Calculated properties

With r2SCAN meta-GGA, we obtain for Ni2Rh4GaAl (P4/mmm) a mean Bader charge (Ni) of 0.27 e, a mean Bader charge (Rh) of -0.80 e, a mean Bader charge (Ga) of 0.61 e and a mean Bader charge (Al) of 2.02 e. Calculations on BaZn2SnSi (#107) with r2SCAN meta-GGA yield a mean Bader charge (Ba) of 1.24 e, a mean Bader charge (Zn) of 0.02 e, a mean Bader charge (Sn) of -0.58 e and a mean Bader charge (Si) of -0.71 e. With r2SCAN meta-GGA, we obtain for Sc2Pt3In2 (C2/m) a mean Bader charge (Sc) of 1.66 e, a mean Bader charge (Pt) of -1.51 e and a mean Bader charge (In) of 0.61 e. Calculations on Sc5ZnIn3 (P63/mcm) with r2SCAN meta-GGA yield a mean Bader charge (Sc) of 1.41 e, a mean Bader charge (Zn) of -1.01 e and a mean Bader charge (In) of -2.01 e. With r2SCAN+U, we obtain for CsAg2CeCl6 (#148) a mean Bader charge (Cs) of 0.91 e, a mean Bader charge (Ag) of 0.61 e, a mean Bader charge (Ce) of 2.10 e and a mean Bader charge (Cl) of -0.70 e. Calculations on Cs4SrSn3Se9 (#146) with r2SCAN+rVV10 yield a mean Bader charge (Cs) of 0.80 e, a mean Bader charge (Sr) of 1.53 e, a mean Bader charge (Sn) of 1.25 e and a mean Bader charge (Se) of -0.94 e. With r2SCAN meta-GGA, we obtain for Pd8CuZn2 (#12) a mean Bader charge (Pd) of -0.17 e, a mean Bader charge (Cu) of 0.28 e and a mean Bader charge (Zn) of 0.55 e. Calculations on Sr2Cu5Zn4 (#69) with r2SCAN meta-GGA yield a mean Bader charge (Sr) of 1.36 e, a mean Bader charge (Cu) of -0.39 e and a mean Bader charge (Zn) of -0.19 e.